Simulation summary

| crystal | space group | case | functional | mean Ga–neighbor distance (10 nearest neighbors) [angstrom] |
|---|---|---|---|---|
| Al1 Ga1 Ge4 Ni4 Si2 | P1, triclinic | 1 + 1 superlattice | r2SCAN | 2.638 |